Formula & Symmetry & System & Method & Remark & net spin magnetisation per cell [Bohr magnetons] & Largest local magnetic moment (spin contribution) [Bohr magnetons] \\
\hline
KFeSe2 & C2/c, #15 & substitutional Cd on the Fe site (Cd_Fe), on 1 of 8 sublattice sites & PBEsol & - & 4.014 & 2.871 \\
WOSe & P-6m2, #187 & substitutional Nb on the W site (Nb_W) (next to 6 O), 25% Nb-doped & LDA & doubtful & 0.054 & 0.020 \\
MnO & R-3m, #166 & neutral O self-interstitial (O_i), +4.5% biaxial strain in the (0001) plane, 32-atom supercell & PBE & - & 0.000 & 3.945 \\
NaPt2Se3 & P6_3mc, #186 & substitutional Br on the Se site (Br_Se) (site 2 of 2), on 1 of 12 sublattice sites & PBEsol & doubtful & 0.109 & 0.038 \\
InGa6YN8 & P-42m, #111 & substitutional Zn on the Ga site (Zn_Ga) (site 1 of 3), on 1 of 12 sublattice sites & PBEsol & doubtful & 0.333 & 0.028 \\
In2GaAl3N6 & P3m1, #156 & substitutional C on the N site (C_N) (site 4 of 6), on 1 of 18 sublattice sites & PBE & - & 1 & 0.340 \\
cristobalite-type BPO4 & - & substitutional Si on the B site (Si_B), on 1 of 5 sublattice sites & PBE & - & 0.991 & 0.264 \\
Hf2ZrS5Se & P3m1, #156 & substitutional Sb on the Se site (Sb_Se), on 1 of 4 sublattice sites & r2SCAN+D3(BJ) & doubtful: the moment doesn't fit the electron count, so bands are partly filled on this k-mesh & 0.556 & 0.137 \\
Cs2AgInCl6 double perovskite & Fm-3m, #225 & substitutional Se on the Cl site (Se_Cl), 16.7% Se-doped & PBE+D3 & - & 0.979 & 0.846 \\
Mg2OsH6 & Fm-3m & Li substituting for Mg, 1 in 16 & PBEsol & - & 1 & 0.158 \\
HfSi5N8 & Pm & Bi substituting for Si (site 5 of 5), 1 in 15 & PBEsol & - & 0.998 & 0.186 \\
SiGe5N8 & Pm, #6 & neutral Ge-site vacancy (V_Ge) (site 2 of 5), 28-atom simulation cell & LDA & doubtful: the moment doesn't fit the electron count, so bands are partly filled on this k-mesh & 3.587 & 0.845 \\